First-principles data

[r2SCAN] hexagonal lanthanum sesquioxide in P-3m1, trigonal, Si substituting for La complexed with Si substituting for La, net charge 0 e (remark: such values missed their lab check): O 1s initial-state CLS (binding-energy scale, perfect-crystal reference) of one atom at a distance of 4.4 Å from the defect centre = -0.42 eV, O 1s initial-state CLS (binding-energy scale, perfect-crystal reference) of one atom at a distance of 4.5 Å from the defect centre = -0.35 eV, O 1s initial-state CLS (binding-energy scale, perfect-crystal reference) of one atom at a distance of 5.7 Å from the defect centre = -0.37 eV
[HSE06] alpha-Al2O3 in R-3c, Te on O's site, net spin 0 μB at charge +4 and 1 μB at charge +3 (remark: it has rearranged away from the named sites; one charge is never the lowest (negative U); an unsure charge correction; such values missed their lab check): relaxation energy in charge state +4, from the equilibrium geometry of charge state +3 = 1.54 eV, dimensionless Huang–Rhys coupling constant S for the defect relaxing in charge state +4 from its charge +3 geometry = 37, effective phonon energy at charge +4, +4/+3 configuration coordinate = 34 meV, relaxation energy in charge state +3, from the equilibrium geometry of charge state +4 = 1.60 eV, dimensionless Huang–Rhys coupling constant S for the defect relaxing in charge state +3 from its charge +4 geometry = 39, effective phonon energy at charge +3, +4/+3 configuration coordinate = 34 meV
[r²SCAN+rVV10] Ru(10-10) slab, initially bare, with S surface coverage of 1.1 atoms per square nanometre, periodic surface cell, 0.92 nm² in area (remark: r2SCAN+rVV10's magnetism here may be an artefact): mean QTAIM (Bader) atomic charge of added S bonded to 4 Ru = -0.55 e, r(S-Ru), average bond length for added S atoms bonded to 4 Ru = 2.391 angstrom
[ωB97M-V//ωB97X-D3(BJ)] gas-phase dissociative electron attachment e⁻ + Fe(chd)(CO)3 → Fe(chd)(CO)2⁻ + CO, chd: 1,3-cyclohexadiene (remark: not checked against measurements; the double hybrid and the other functionals disagree): 0 K thermochemical threshold energy = 0.23 eV
[r²SCAN+rVV10] amorphous InGaZnO4 surface with 6.9 OH groups per nm², band of the Al-O stretch of O bonded to Al, Ga and In (mixed with the In-O stretch of O bonded to Al, Ga and In; one mode per cell) at the reacting site after the step O-AlMe(OiPr)* + H2O → O-Al(OH)(OiPr)* + CH4 (earlier: AlMe2(OiPr) monomer binds at O-H and loses Me as CH4), computational cell 1.2 nm² in area (remark: one small patch, and a learned potential made the glass; the product may have lower forms): mean bond length ⟨r⟩ of the stretching bonds = 1.776 angstrom, Cartesian harmonic force constant k coupling the two atoms along their bond = 13.1 eV/Å², contribution of the assigned motion to the band = 46 %
[LDA] rock-salt ZnS doped with 50 at.% Cd (cation basis), no applied stress, one SQS realization with cell contents Zn24Cd24S48 (remark: not checked against measurements): a-axis lattice parameter = 5.252 angstrom
[r²SCAN molecular dynamics] Cl/SiO2(101) (α-cristobalite, Cl coverage 4.9 nm⁻²), one impact of a neutral 25 eV Ar atom, normal incidence, aimed 0.1 Å from the highest Si atom, on a line passing 0.79 Å from an Cl 1.9 Å above the top and 0.10 Å from an Si at the top, slab at 0 K, depths below the host's highest atom, negative above it (remark: one trajectory, not a mean): projectile dNN (t = 1.2 fs) = 3.66 angstrom, projectile dNN (t = 7.1 fs) = 3.03 angstrom, projectile dNN (t = 13 fs) = 2.41 angstrom, projectile dNN (t = 19 fs) = 1.90 angstrom, projectile dNN (t = 24.3 fs) = 1.73 angstrom, projectile dNN (t = 29 fs) = 1.91 angstrom
[r2SCAN] B3 aluminium arsenide, H interstitial defect complexed with Be substituting for Al, most favourable atomic arrangement for each defect charge (remark: not checked against measurements): P_min (q = 0), lowest principal value of the elastic dipole tensor Pij (P > 0 for expansion) = -1.7 eV, middle principal value of the elastic dipole tensor Pij at q = 0 (positive = expands the crystal) = -1.7 eV, elastic dipole tensor, max. principal value (q = 0, > 0 for expansion) = 2.2 eV
[r²SCAN+rVV10] MgCp2 adsorbed on Ge(100)-(2×1), with one OH and one H on each dimer, and every OH on the same side of the row, intact molecule, surface coverage 0.78 nm^-2 (remark: partly dissociated, with a bond stretched by over 18%): adsorbate charge state from Bader charge analysis (net charge, electron gain negative) = 0.18 e, adsorbate-induced shift of the vacuum level = 0.33 eV
[HISS] interstitial H atom near the interface of a GeO2 layer on Ge(001), amorphous GeO2 layer, 0.3 Å away from interface 2, bonded to 1 oxygen atom(s) when the charge is +1 and 1 when it is -1 (remark: one site in one model; a metastable level in HSE06; includes a wider rearrangement of the stack; the H stays a proton, with its electrons on the stack's own atoms; the same calculation in HSE06 missed its lab check): (0/-1) charge transition level above the Ge VBM = 0.83 eV
[ωB97X-D3(BJ)] gas-phase reaction Ru(C2H5)Cp(CO)2 + Si(O)(OSiH3)2 → Ru(OSi(OSiH3)2(CH2CH3))Cp(CO)2, second reactant: a molecular model of a silanone, which is an Si=O; surface modeled: silica: reaction entropy ΔSr (298 K, 1 bar) = -197.3 J/(mol K), ΣZPE(products) − ΣZPE(reactants) = 4.6 kJ mol⁻¹
[r2SCAN] MoSi2 in I4/mmm, cleavage through a sheet of Ni on Mo sites in the (001) plane, C11b structure, 2.44 Ni per nm² or 1 per 4 primitive cells of the plane, neutral cell, cut between atomic planes 1.33 Å apart, with Si outermost on both sides (remark: not checked against measurements): W_sep(with Ni) − W_sep(pure) per Ni atom for rigid cleavage = -1.65 eV, ideal cleavage strength (rigid separation) = 32.0 GPa, change in peak cohesive stress (σ_max − σ_max,pure)/σ_max,pure = -9.4 %
[r²SCAN+rVV10//rev-vdW-DF2] the reaction SiH3N(C(CH3)(NCH3))(CH3)* → Me-amd* + SiH3* on Ni/Si-terminated NiSi(010) (axes b < a < c), Me-amd: N,N'-dimethylacetamidinate (remark: the same calculation in rev-vdW-DF2 missed its lab check; it probably has a faster way to split): forward barrier Ea,fwd, referenced to the adsorbed reactant = 0.41 eV, apparent activation energy relative to the gas-phase reactant = -2.09 eV
[ωB97M-V//ωB97X-D3(BJ)] product complex of the gas-phase oxygen transfer Ir(CH2CHCH2)(CO)2 + N2O → IrO(CH2CHCH2)(CO)2 + N2, calculated as a singlet (remark: not checked against measurements; spin-contaminated): H_rel (298 K, separated reactants as zero) = 54.9 kJ mol⁻¹
[PBEsol with a finer k-mesh on r²SCAN+rVV10 geometries] short-circuited Ru(0001)/Pca2_1-ZrO2(111)/Ru(0001) heterostructure, 6 cation planes thick, hcp Ru strained to fit the film, abrupt single-domain model, polarization counted from cubic fluorite, with 1/2 O removed and 1/2 N added for each outermost cation at its top interface, at the top electrode (remark: the same calculation in r2SCAN+rVV10 missed its lab check; includes any change in the interface's bonding): switching-induced shift of the electron injection barrier (P away from minus toward the electrode) = 0.08 eV
[r²SCAN on r²SCAN+rVV10 geometries] substitutionally V-doped HfS2 (P-3m1, 11.1% of Hf sites, 1.7×10²¹ cm⁻³), bulk layered structure, periodically repeated neutral impurities, r2SCAN+rVV10 lattice of the pure host, spin-orbit coupling not included (remark: not checked against measurements; the valence band edge is ill-defined): V d-band center (minority spin, in the conduction band) relative to the valence band maximum = 1.99 eV, bottom of the minority-spin vanadium d level in the conduction band above the valence band edge = 1.16 eV, upper band edge of the V d level (minority spin) in the CB above the VB edge = 3.12 eV, occupation of the minority-spin V d state in the CB = 0.0 %, percentage of the minority-spin V d level in the conduction band residing on the V atom = 51 %
[PBEsol] Al in Fm-3m, adsorbed atomic H on the (111) surface, unreconstructed, with the B step (close-packed, with a triangular microfacet), on the vicinal (332) surface with terraces 13.1 Å wide, one H per 8.5 Å of step, with H in the terrace's middle, in an hcp hollow, bonded to 3 Al of the terrace (remark: not checked against measurements): energy relative to the most stable terrace site = 0.16 eV
[DD-PBE0 on r²SCAN geometries] Ag interstitial in hydrogenated amorphous silicon nitride (a-SiN:H, 20 at.% H), EF at midgap (remark: not checked against measurements; the glass is a bond-switching model; the guest binds to a flaw of the glass in some cells): charge state with the lowest formation energy = 1 e
[ωB97M-V/C-PCM//B3LYP-D4 with no outer waters] aqueous equilibrium [Sc(H2O)7]³⁺ + Br⁻ ⇌ [ScBr(H2O)5]²⁺ + 2 H2O (remark: the same calculation in ωB97M-V/SMD missed its lab check): log K for binding at 25 °C = 6.8
[r²SCAN molecular dynamics] monoclinic HfO2(-111), initially bare, with O replaced by 2 Cl at 3.1 per nm², recoil ejection of Hf from the surface, kick along the outward normal to the Hf atom, which has 4 Hf-O and 2 Hf-Cl bonds to the surface and lies 2.33 Å below the highest atom, 1.31 nm² cell at 0 K, one trajectory after a recoil of 21.91 eV, the departing fragment being the kicked atoms with any ligands that hung on them, less any that have broken away (remark: may be off, as the trajectory didn't conserve energy well): fragment magnetic moment from atomic-sphere integration, t = 123.71 fs = 0.00 μ_B, fragment magnetic moment from atomic-sphere integration, t = 193.58 fs = 0.00 μ_B, fragment magnetic moment from atomic-sphere integration, t = 243.68 fs = 0.00 μ_B, fragment magnetic moment from atomic-sphere integration, t = 284.27 fs = 0.00 μ_B, fragment magnetic moment from atomic-sphere integration, t = 380.06 fs = 0.00 μ_B
[r2SCAN] amorphous oxide with a metal composition of In:Ga:Zn = 10:1:1, O atom (bonded to 1 In and 3 Zn; 3.29 Å from the defect) at an O vacancy holding one H (charge -1; as H on metal; the missing O was bonded to 3 In and 1 Zn; nearest metals In at 2.1 Å, In at 2.1 Å, Zn at 2.2 Å, In at 2.6 Å and Zn at 3.7 Å) (remark: such values missed their lab check; a learned potential made the glass; it may ionize in a larger cell; metals trap two of the electrons, and in HSE06 such forms are almost never as stable as charge +1; the sign means little, as η is near 1): ¹⁷O NMR quadrupolar coupling parameter C_Q = -1.80 MHz, ηQ = 0.94
[HISS] 4H-SiC in P63mc, N on C's site next to O on C's site, on the hexagonal site of C and the hexagonal site of C, net spin 0 μB at charge +3 and 1 μB at charge +2 (remark: the pair isn't bound at some charges; such values missed their lab check): vertical transition energy for radiative electron capture, initial charge state +3 = 1.14 eV, vertical photoionization energy for electron emission from charge state +2 = 3.02 eV, vertical photoluminescence energy for hole capture at charge +2 = 0.66 eV, vertical photoionisation energy for hole release from charge state +3 = 2.54 eV
[HISS] an O vacancy with added 2 H near the interface of orthorhombic Hf0.5Zr0.5O2(100) on amorphous SiO2, 1.8 Å into the orthorhombic Hf0.5Zr0.5O2 from interface 1 (remark: one site in one model; a metastable level in HSE06; the passivant doesn't stay bonded at the defect; the defect moves or rebonds away from this site; a nearby site is lower; a lower state of another sort isn't counted; the same calculation in HSE06 missed its lab check): (+4/+2) charge transition level above the VBM of orthorhombic Hf0.5Zr0.5O2 = 4.60 eV
[r2SCAN] amorphous oxide with a metal composition of In:Ga:Zn = 1:2:1, Ga atom (neighbours O at 1.91, 1.92, 1.94 and 2.02 Å; H at 1.60 Å; nearest metal Ga at 2.93 Å; 1.6 Å from the defect) at an O vacancy holding one H (charge -1; as H on metal; the missing O was bonded to 1 In and 2 Ga; nearest metals Ga at 1.7 Å, Ga at 2.1 Å, Ga at 2.5 Å, In at 3.2 Å and In at 3.4 Å) (remark: not checked against measurements; a learned potential made the glass; metals trap two of the electrons, and in HSE06 such forms are almost never as stable as charge +1; includes a lasting rearrangement of the glass; without the cell's charged background, about 0.2 eV higher per unit of positive charge; with the core hole its sign may differ): initial-state contribution to the Ga 1s binding energy shift from the average over Ga atoms in the defect-free film = -0.18 eV, initial-state contribution to the Ga 1s binding energy shift, referenced to the same atom with no defect present = -0.11 eV
[optB88-vdW//rev-vdW-DF2] the reaction Hf(NH)Br4* → Hf(HBr)NBr3* on Hf/N-terminated HfN(100) (remark: this method puts whole depositions too far uphill): energy of reaction with all species adsorbed separately = 2.26 eV
[ωB97M-V/SMD//B3LYP-D4] the aqueous cleavage of the Ge-Ge bond of Ge(OH)F2-GeH3 (a cluster model of germanium) by HF2⁻, 3 further explicit waters, etchant at 1 mol/L, an alternative to the lowest path found, associative path (remark: this method missed its lab check; rough, as a constrained structure stands in for a saddle; ωB97M-V's barriers for Ge and SiGe are far above those from measured etch rates): overall free-energy barrier ΔG‡ (25 °C, largest climb from the reactants or any earlier minimum) = 139.3 kJ mol⁻¹
[r²SCAN+rVV10] wurtzite-structure AlN with 6.25% anion-site occupancy by oxygen and 2.08% charge-compensating metal-site vacancies, (0001) film at -1% biaxial strain, Al47N45O3 cell, lowest unconstrained path found for polarization reversal in 48 formula units (remark: not checked against measurements): ΔEsw (switching barrier) = 88.1 meV per formula unit
[LAK on r²SCAN geometries] amorphous oxide with a metal composition of In:Ga:Zn = 2:1:2, Zn atom (neighbours O at 1.95, 1.95, 2.01 and 2.08 Å; nearest metal Zn at 3.18 Å; 2.48 Å from the defect) at interstitial H (charge +1; as a hydroxyl; nearest metals Zn at 2.5 Å, Zn at 2.5 Å, Ga at 2.5 Å, In at 2.7 Å and In at 3.2 Å) (remark: such values missed their lab check; a learned potential made the glass): ⁶⁷Zn quadrupole coupling C_Q (eQV_zz/h) = -22.6 MHz, ηQ = 0.41
[r²SCAN on r²SCAN+rVV10 geometries] clean (-111)-oriented monoclinic ZrO2 surface, C atom (bonded to 3 H and C; one of 2 alike) of intact adsorbed ZnEt2, coverage = 0.75/nm2: Bader charge on C in the ground state = -0.01 e, Bader charge of C with the core hole (hole charge included) = -1.07 e, gain in QTAIM electron population of the adsorbate due to the core hole (exaggerates the charge transfer) = 0.14
[ωB97M-V/C-PCM//B3LYP-D4 with no outer waters and a literature proton hydration energy] single-electron reduction of [Cu(CH5N)(H2O)5]²⁺ to [Cu(CH5N)(H2O)3]⁺ with dissociation of 2 H2O (aq), ligand, in any protonation state: methylamine (remark: the same calculation in ωB97M-V/SMD missed its lab check): standard reduction potential E° versus the standard hydrogen electrode = 0.83 V
[rev-vdW-DF2] reaction 1/2 [Cu(iPr-amd)]2(g) + 1/2 H2O2(g) → Cu(s) + CH3CH(CH3)NC(CH3)NC(CH3)CH3(g) + H2O(g), iPr-amd: N,N'-diisopropylacetamidinate (remark: this method missed its lab check, putting depositions too far uphill): electronic energy of reaction = -1.21 eV, Gibbs reaction energy at 200 °C, all gases at 1 bar each = -2.21 eV, Gibbs reaction energy at 300 °C, all gases at 1 bar each = -2.40 eV, Gibbs reaction energy at 400 °C, all gases at 1 bar each = -2.59 eV
[r2SCAN] polar orthorhombic ZrO2 (space group Pca2_1) with 6.25% of the cations replaced by Sc and 3.12% by Mo, zero stress, single Zr29Sc2MoO64 SQS, homogeneous polarization switching via the tetragonal phase (remark: not checked against measurements): ΔEsw (switching barrier) = 30.7 meV per formula unit, relative energy of the reversed state (initial state = 0, dopants not redistributed) = -0.3 meV per formula unit, half the switched polarization along c = 50.3 μC/cm²